Randomly placed interstitial H atoms in nickel disilicide (NiSi<sub>2</sub>) [Fm-3m] (12.1 per 100 lattice sites) was studied in LDA on PBEsol geometries (remark: many defects may have changed form on relaxing; not fully relaxed), where its density of states at the Fermi level equals 0.27 states/(eV atom). Within r2SCAN+rVV10, the reaction SiH2(g) → SiH2* (addition to dangling bonds; the Si atom bridges the two sites) at the two atoms of one dimer (bare Ge and bare Ge) on Ge(001)-(2×1):Cl surface, apart from the reacting sites (2.56 nm² cell) (remark: this method missed its lab check on barriers; no saddle was found) is found to have an activation barrier (from the start of the path) of 0.00 eV. Within scalar-relativistic r2SCAN, a single gas-phase pair of neutral He and Ta atoms (lowest electronic state found, classical scattering by the repulsive part of the potential, by centre-of-mass energy) (remark: not checked against measurements) is found to have a momentum-transfer cross section (at 100 eV) of 1.73 Å², a momentum-transfer cross section (at 300 eV) of 0.896 Å², a momentum-transfer cross section (at 1000 eV) of 0.385 Å² and a momentum-transfer cross section (at 3000 eV) of 0.155 Å². Tricarbonyl(trimethylenemethane)ruthenium adsorbed on a full inhibitor layer of aniline (bound by aniline → C6H6N* + ½ H2; 5.4 per nm²) on bare (111) face of copper (1.48 nm² cell) was studied in r2SCAN+rVV10, where its shortest distance from the molecule's O to an inhibitor's H equals 2.63 Å, its height of the precursor's Ru above the undisturbed layer's top heavy atom equals 4.0 Å and its net Bader charge of the adsorbed molecule equals -0.01 e. Within r2SCAN-D4//ωB97X-D3(BJ), the gas-phase dissociative electron attachment e⁻ + WO2(OEt)2 → WO(OEt)2⁻ + O (remark: not checked against measurements) is found to have a thermochemical threshold energy at 0 K of 6.82 eV. Within r2SCAN+rVV10, polar orthorhombic HfO<sub>2</sub> (space group 29) with cation-site In at 6.25% and compensating O vacancies on 1.56% of the O sublattice ((001) film at -2% biaxial strain, one quasi-random Hf30In2O63 cell) (remark: not checked against measurements) is found to have a mean static permittivity (at fixed strain) of 19.3, a static permittivity normal to the film (at fixed strain) of 20.9, a mean optical permittivity of 4.70, a static permittivity along the long axis a (at fixed strain) of 17.1, a static permittivity along b (at fixed strain) of 20.0 and a static permittivity along the polar axis c (at fixed strain) of 20.9. aluminum vacancy diffusion along the Σ3(112)[1-10] STGB in CsCl-structured RuAl was studied in r²SCAN (remark: not checked against measurements; not relaxed in its magnetic state), where its segregation energy from the same defect in bulk RuAl (negative if bound) equals -1.18 eV. Within r2SCAN with semicore states, a Zn atom (bonded to 5 O at 1.97 to 2.20 Å) in amorphous In-Ga-Zn-O (In:Ga:Zn = 1:1:4) (defect-free, quenched sample 1) (remark: such values missed their lab check; a learned potential made the glass) is found to have a quadrupole coupling C_Q of ⁶⁷Zn of 5.6 MHz.